When TlV$_{4}$S$_{8}$ (R3m) is calculated with r2SCAN meta-GGA, the volume per atom is 23.3 A^3/atom.